formula & case & method & remark & result \\
\hline
amorphous HfO2 with 6.7 F per nm² & reaction [C6H7N]* + HfCl4 → [C6H7N]·HfCl4 at a full inhibitor layer of aniline (bound by aniline → aniline*; 3.3 per nm²), 1.19 nm² cell & rev-vdW-DF2//r2SCAN+rVV10 & not checked against measurements; one patch of a glass that a learned potential made; the slab has a lower form & reaction energy from the separated reactants to the adsorbed products -0.25 eV; reaction energy from the separated reactants to the separated products 0.75 eV \\
bare TiN(100) surface & reaction Ru(EtCp)(NC4H4) → C11H12NRu* + H* (by C-H scission, with the H going to the surface's N; Ru(EtCp)(NC4H4) = (ethylcyclopentadienyl)(pyrrolyl)ruthenium), surface cell area 1.16 nm² & r2SCAN+rVV10 & not checked against measurements & reaction energy from the separated reactants to the adsorbed products -0.91 eV \\